First-principles data

cubic ordered Ta0.375Nb0.625 in Im-3m
functional: DFT-PBEsol
formation energy: 0.00 eV per atom

orthorhombic BaLa3Sr4Zn2 in Amm2
functional: SevenNet-l3i5 (machine-learned potential)
formation energy: -0.06 eV per atom

tetragonal Au4Si in I-42m
functional: DFT-PBEsol
formation energy: -0.05 eV per atom

tetragonal BaGeInPd2 in P4/nmm
functional: DFT-HSE06
remark: doubtful: it includes the strain energy of another functional's geometry
formation energy: -0.76 eV per atom

CrB-type BMn
functional: PET-OMat-S (machine-learned potential)
formation energy: -0.52 eV per atom
observed: BMn (Pnma): formation enthalpy -75.3 kJ/mol (298 K)

tetragonal NbPd3Zr4 in P4/mmm
functional: PET-MAD-S 1.6 (machine-learned potential)
formation energy: -0.45 eV per atom

tetragonal Ni4PdPt3 in P4mm
functional: DFT-r2SCAN
formation energy: -0.08 eV per atom

monoclinic Nb3Ta2Te4 in Cm
functional: MACE-MPA-0 (machine-learned potential)
formation energy: -0.30 eV per atom